DFT results

## Cu₂Ti₅O₁₁ [P1̄, #2]
r²SCAN results
heat of formation: -2.8 eV/atom